Compound & Case & Method & Remark & Result \\
\hline
amorphous InGaZnO4 & Zn atom (bonded to 4 O; to 5 O without the defect; 2.50 Å from the defect) at an O vacancy (charge 0; the missing O was bonded to 1 In, 1 Ga and 2 Zn; nearest metals Ga at 1.8 Å, In at 2.3 Å, Zn at 2.5 Å, Zn at 2.5 Å and Zn at 3.2 Å) & LAK on r2SCAN geometries & such values missed their lab check; a learned potential made the glass & ⁶⁷Zn quadrupole coupling constant (C_Q) 26.9 MHz \\
alpha-quartz silicon dioxide & pair made of Si-site Ge and O-site F (Ge_Si–F_O), charge 0, spin 1/2, about C1 symmetry, nucleus: O with 1 Si at 1.62 Å and 1 Ge at 1.76 Å, 1.76 Å from the atom with the most spin, mean of 2 alike & r2SCAN on HSE06 geometries & - & C_Q(¹⁷O) -5.34 MHz; spin-up minus spin-down electron count in the atom's Voronoi cell 0.110 electrons \\